crystal, space group, system, theory, remark, result
stannite Cu2HgSiTe4, I-42m, "Cd substituting for Hg, 1 in 5", B1WC, -, calculated maximum bandgap in the neighbourhood of the Fermi energy 1.142 eV; calculated energy of the lowest unoccupied state relative to the highest occupied state 1.142 eV
tetragonal InPdTiMg, P4mm, "neutral In-site vacancy, periodic cell with 32 atoms", r²SCAN+SOC, -, average DOS within approximately ±0.4 eV of the Fermi level 0.777 states/eV per atom
tetragonal Pd4Zr3P2As2, I-42m, -, HSE06 hybrid DFT, -, hole effective mass mh* harmonically averaged over directions 0.276 m0
TaNbVN3, P3m1, -, HLE17, -, spectral reflectance at 589 nm 44.59 %; optical constant n at 589 nm 3.933; k at 589 nm 2.014; optical constant n at 193 nm 2.032; k at 193 nm 2.663
orthorhombic Ta2SrNaO6, Cmmm, "neutral H interstitial, vs. pure elements, 30 atoms/cell", mBEEF, doubtful: it includes the strain energy of another functional's geometry, E_f 2.5 eV
monoclinic ScBaNaSi2O7, P21/m, "neutral O-site vacancy (site 4 of 5), periodic cell with 24 atoms", SOGGA11, -, calculated maximum bandgap in the neighbourhood of the Fermi energy 2.748 eV; calculated energy of the lowest unoccupied state relative to the highest occupied state 2.748 eV
tetragonal Al4NiCoIr2, P4/mmm, -, PBEsol+SOC, -, average DOS within approximately ±0.4 eV of the Fermi level 0.418 states/eV per atom; largest on-site spin moment 0.306 μ_B; maximum absolute m_orb over all atomic sites 0.006 μ_B
trigonal PtZrHfTe6, P3m1, "neutral Te-site vacancy (site 2 of 6), periodic cell with 36 atoms", MS0, "doubtful: the average over energy may be far from the value at the Fermi level itself, and can even change the other way", average DOS within approximately ±0.4 eV of the Fermi level 0.345 states/eV per atom
L12 Cu3Au, -, "Sc-on-Au substitution, 1/8 substitution", r²SCAN+D3(BJ)+SOC, doubtful, energy of substitution -0.2 eV
SnGeO4, Pmmm, "(001) surface, 9.8 Å film", PBEsol+D3(BJ), -, valence band maximum below the vacuum level 6.7 eV
trigonal Pt3ZrMg2, P-3m1, "neutral antisite Zr on the Pt sublattice (next to 4 Mg and 4 Zr), vs. pure elements, 36 atoms/cell", r2SCAN meta-GGA, -, E_f 2.9 eV
Sr2AgCu3As4, P-4m2, "neutral Cu vacancy (4-fold site), 30-atom cell", DFT (PBEsol), -, average DOS within approximately ±0.4 eV of the Fermi level 0.363 states/eV per atom
monoclinic HfCu2Se3, P21/m, -, r²SCAN+D3(BJ)-ATM, -, heat of formation -0.8 eV per atom
LaAuGe, P-6m2, "In substituting for Ge, 1 in 12", r²SCAN+SOC, doubtful: it includes the strain energy of another functional's geometry, energy of substitution 0.7 eV
tetragonal Mo5Ta3, I4/mmm, -, r2SCAN meta-GGA, -, unit-cell edge length a 4.526 angstrom; lattice constant c 12.80 angstrom; ρ_calc 12.95 g/cm³; average nearest-neighbor distance ⟨dNN⟩ 2.764 angstrom; minimum distance between any two atoms 2.760 angstrom
tetragonal ZnCu2Sr2O2Se2, I4/mmm, "(100) slab, film thickness 8.1 Å", HSE06 hybrid DFT, -, valence band maximum below the vacuum level 4.4 eV
tetragonal Sn2V, I4/mcm, "(101) slab, film thickness 4.1 Å", DFT (PBEsol), -, γ_surf 1.0 J m⁻²
cubic GaNa3H6, Fm-3m, -, SG4, -, max. Γ phonon freq. (computed cell) 1635 cm-1; Poisson's ratio (Hill) 0.377; longitudinal sound speed in the polycrystalline material 4.481 km s⁻¹; transverse elastic wave velocity in the polycrystal 1.993 km s⁻¹; elastic Debye temperature θD 295.7 K
double perovskite TaAlSr2O6, -, "Cu-on-Ta substitution, 14.3% Cu-doped", HSE06 hybrid DFT, -, unit-cell edge length a 7.757 angstrom; mean distance between the dopant and its 6 nearest neighbours 1.883 angstrom; volume change per atom -0.862 %
HfZr2NbTe8, P-1, "neutral Te-on-Zr antisite, 24-atom cell, from the pure elements", r²SCAN+D3(BJ), -, E_f 4.2 eV
orthorhombic CrIn2TeO8, Cmmm, "Br-on-O substitution (next to 1 Cr), 1/16 substitution", DFT (PBEsol), -, average DOS within approximately ±0.4 eV of the Fermi level 0.196 states/eV per atom; spin polarization P close to the Fermi level 91.23 %; net spin magnetic moment per cell 4.986 μ_B; largest on-site spin moment 2.072 μ_B
trigonal Ba3Si6N2O12, P-3, "C-on-N substitution, 1/4 substitution", DFT (PBEsol), -, net spin magnetic moment per cell 1.001 μ_B; largest on-site spin moment 0.329 μ_B
cubic Cu3Ba4O6Se, Im-3m, "neutral antisite Se on the Cu sublattice, periodic cell with 28 atoms", HISS+SOC, -, average DOS within approximately ±0.4 eV of the Fermi level 0.107 states/eV per atom
LaYTa2O8, C2, -, vdW-DF-cx, -, heat of formation -3.5 eV per atom